Calculated properties

When N on S's site in Zn4SeS3 (space group P-43m) (an ordered alloy) is calculated with HSE06, the d_min(N–Se), q = +1 is 1.99 Å, the magnitude of the N displacement from its lattice site for defect charge +1 is 1.10 Å, the d_min(N–Zn), q = -1 is 1.96 Å and the magnitude of the N displacement from its lattice site for defect charge -1 is 0.00 Å.